r2SCAN+rVV10 run on a shorted capacitor of wurtzite Al0.75Sc0.25N (0001) between Hf(0001) electrodes, 8 cation planes thick, ordered alloy with zigzag chains of the rarer cation, hcp Hf strained to fit the film, single domain, at the interface that the polarization points toward (remark: not checked against measurements; an interface reacted) finished: areal density of N(film)–Hf(electrode) contacts = 5.6 per nm², length of the shortest contact between nitrogen in the film and hafnium in the electrode = 2.70 Å, mean separation of film N and electrode Hf atoms in contact across the interface = 2.82 Å, areal density of Al(film)–Hf(electrode) contacts = 25.1 per nm², length of the shortest contact between aluminum in the film and hafnium in the electrode = 2.95 Å, mean separation of film Al and electrode Hf atoms in contact across the interface = 3.01 Å
a collision-limit estimate on PBE0-D3(BJ) with Lindemann falloff run on gas-phase reaction SiF(CH3)3 → SiF(CH2)(CH3)2 + H (remark: not checked against measurements) finished: upper bound on the rate constant as log10(k/s⁻¹), 300 °C, 100 Pa N2 = -20.0